Calculated properties

CoFeNi5 [R3m, rhombohedral] / PET-OMat-S (machine-learned potential) / E_form 0.0 eV atom⁻¹
HgMg2S5Zn2 [I-4m2, tetragonal], on the lattice of Mg2HgZn2Se5 / HSEsol / calculated Eg 1.9 eV
BrCN [I4mm, tetragonal], at 2 GPa / r2SCAN+D3(BJ) / atomic volume 21 A^3/atom
As4GeIn2Zn [I-42m, tetragonal], on the lattice of ZnIn2SnAs4 / PET-OMat-S (machine-learned potential) / G_VRH 28.46 GPa / Young's modulus (Voigt–Reuss–Hill average) 69.19 GPa / C11 66.47 GPa / C12 27.44 GPa / C13 27.06 GPa / C33 68.62 GPa